Computed values

- SrAl$_2$O$_4$ (Ama2): r2SCAN electron effective mass 0.47 m_e
- Li$_2$CaCrO$_4$ (I$\bar{4}$2m): r2SCAN+U electron effective mass 20.00 m_e
- Rb$_3$Bi$_2$InS$_6$ (C2/m): r2SCAN+rVV10 electron effective mass 0.35 m_e
- ZrGeTeSe$_3$ (Cmc2$_1$): r2SCAN+rVV10 electron effective mass 0.42 m_e
- ScNbPt$_2$Sn$_2$ (Pmn2$_1$): r2SCAN electron effective mass 0.78 m_e
- C$_{30}$H$_{18}$O$_6$ (P$\bar{1}$): r2SCAN+rVV10 electron effective mass 5.10 m_e
- SrYCuTeS$_2$ (Cmcm): r2SCAN+rVV10 electron effective mass 0.72 m_e
- DyCrTeO$_6$ (P$\bar{3}$1c): r2SCAN+U electron effective mass 0.93 m_e
- RbPCl4 (No. 12): r2SCAN+rVV10 electron effective mass 1.80 m_e
- TlMoHCl6 (P1): r2SCAN+U+rVV10 electron effective mass 2.40 m_e
- Ca4Nb2O9 (P21/c): r2SCAN electron effective mass 1.60 m_e
- Bi$_3$InTe$_6$ (R3m): r2SCAN+rVV10 electron effective mass 0.21 m_e